First-principles data

amorphous InGaZnO₄ quenched at 270 K/ps, Zn atom (bonded to 4 O; 3.03 Å from the defect) at interstitial H (charge +1; as a hydroxyl; nearest metals In at 2.4 Å, In at 2.6 Å, Zn at 2.8 Å, Zn at 2.8 Å and Ga at 2.8 Å) / HSE06 on r²SCAN geometries (remark: such values missed their lab check; a learned potential made the glass) / zinc-67 quadrupolar coupling C_Q: 25.2 MHz